{"formula": "ScAl3N4", "sg": "Cm", "case": "neutral Al vacancy, site 2a at 0.75 0 0.42, Al-rich", "xc": "r2SCAN", "unrelaxed defect formation energy [eV]": 10.16, "total moment difference (final − initial) [Bohr magnetons]": 3}
{"formula": "trigonal Ba₃HfSn₂O₉ (011̄1)", "sg": "P3̄m1", "case": "Ba₃O₃ termination above HfSn₂O₆ and, on the other side, HfSn₂O₆ termination above Ba₃O₃", "xc": "r2SCAN", "average surface energy [J m-2]": 1.23, "energy of filled surface states above the top of the valence band [eV]": 0.51, "depth of empty surface states below the conduction band minimum [eV]": 1.16, "average isotropic surface stress (positive = tensile) [N/m]": 2.3}
{"formula": "BeGeN2", "sg": "Pna21", "case": "Be vacancy, in equilibrium with the phases into which the crystal would decompose", "xc": "r2SCAN with HSE06 band edges", "remark": "further charges may be stable", "defect formation energy of the +4 charge state for E_F at the valence band edge [eV]": 4.73, "defect formation energy of the +3 charge state for E_F at the valence band edge [eV]": 4.45, "defect formation energy of the +2 charge state for E_F at the valence band edge [eV]": 4.51, "defect formation energy of the +1 charge state for E_F at the valence band edge [eV]": 5.01, "defect formation energy of the 0 charge state for E_F at the valence band edge [eV]": 5.88, "defect formation energy of the -1 charge state for E_F at the valence band edge [eV]": 7.16}
{"formula": "anatase (TiO₂)", "case": "Pt at an interstitial site (Ptᵢ)", "xc": "r2SCAN with HSE06 band edges", "remark": "further charges may be stable", "0–0 transition energy for electron capture starting from charge state +5 [eV]": 3.20, "lattice reorganization energy λ (e⁻ capture, initial q = +5) [eV]": 0.65, "⟨ħω⟩ (e⁻ capture, initial q = +5) [meV]": 76, "lower bound to the Huang-Rhys S factor for electron capture at a centre in charge state +5": 8.6, "classical barrier height E_b for radiationless electron capture at defect charge +5 [eV]": 2.48, "PL band maximum ħω_max for radiative capture of a CBM electron in charge state +5 [eV]": 2.54}